Compound & Space group & System & Functional & Remark & Result \\
\hline
TaSn$_3$SSe$_7$ & Pm & - & HSE06+D3(BJ) & - & near-Fermi-level density of states (DOS, window half-width ≈ 0.4 eV) 0.130 states/eV per atom \\
Zr2Ti2VN5 & I4mm & - & SG4 & - & near-Fermi-level density of states (DOS, window half-width ≈ 0.4 eV) 0.526 states/eV per atom \\
Al$_2$In$_2$NPAs$_2$ & Pmm2 & - & r2SCAN & - & near-Fermi-level density of states (DOS, window half-width ≈ 0.4 eV) 0.047 states/eV per atom; mixing energy relative to In$_4$NPAs$_2$ and Al$_4$NPAs$_2$ in the Pmm2 structure 44.15 meV per atom \\
Sr$_3$ScIn$_{12}$ & P4/mmm & point defect $\mathrm{Va_{In}}^{0}$ (site 5 of 5), calculated in a cell of 32 atoms & r2SCAN & - & near-Fermi-level density of states (DOS, window half-width ≈ 0.4 eV) 0.497 states/eV per atom \\
Hf$_3$S$_5$Te & P3m1 & - & rev-vdW-DF2 & doubtful & near-Fermi-level density of states (DOS, window half-width ≈ 0.4 eV) 0.184 states/eV per atom \\
MgZrRh & P4/nmm & point defect $\mathrm{Pb_{Mg}}$, substituted fraction x = 1/18 & LDA & - & near-Fermi-level density of states (DOS, window half-width ≈ 0.4 eV) 0.613 states/eV per atom \\
Pt3Ni4Ge4 & P3m1 & - & r2SCAN+rVV10 & - & near-Fermi-level density of states (DOS, window half-width ≈ 0.4 eV) 0.437 states/eV per atom \\
PuB$_2$C & R$\bar{3}$m & - & HSE06 & - & near-Fermi-level density of states (DOS, window half-width ≈ 0.4 eV) 0.282 states/eV per atom; spin polarisation of the electronic states near the Fermi level 42.02 %; highest spin magnetic moment among all atomic sites 4.479 μB \\